First-principles data

formula; symmetry; functional; result
LaRuSb₂; P4/nmm, #129; r²SCAN+rVV10; "Sb 5s PDOS per atom integrated over occupied states 1.6; normalized first moment of the occupied Sb 5s projected density of states about EF -9.53 eV; Sb 5p PDOS per atom integrated over occupied states 3.3; normalized first moment of the occupied Sb 5p projected density of states about EF -3.05 eV"
Na₂PbMnCl₆; R3, #146; r²SCAN+U+rVV10; "electron density-of-states effective mass 3.1 m0; effective density of states in the conduction band at 300 K 1.4e+20 per cm³; energy of the next same-spin conduction band above the lowest conduction band 0.09 eV; mh 3.3 m0; hole DOS mass mdh 2.9 m0; valence band effective density of states Nv at 300 K 1.3e+20 per cm³"
6H-lead iodide; -; r²SCAN+SOC; "SOC-induced valence-band spin splitting 0.00 meV; conduction-band spin splitting Δc 0.00 meV; spin-splitting strength α in the conduction band 0.05 eV Å"
K₂NaCeCl₆; P2₁/c, #14; r²SCAN+U; "energy above the convex hull 27 meV atom⁻¹; density 2.54 g/cc"
Tl₂CaCeS₄; P2/m, #10; DFT-HSE06; "calculated minimum direct energy gap 1.51 eV; calculated band gap including spin-orbit coupling 1.01 eV; calculated Eg^dir (with SOC) 1.39 eV"
SrMgPdZn2; Imm2; DFT-r2SCAN; "elastic modulus c44 28.2 GPa; elastic modulus c55 25.8 GPa; elastic modulus c66 21.2 GPa"
Y₃GaSe₆; Cmc2₁, #36; r²SCAN+rVV10; bulk modulus K 60 GPa
SrSiO3; Pm-3m; DFT-HSE06; calculated energy band gap 4.73 eV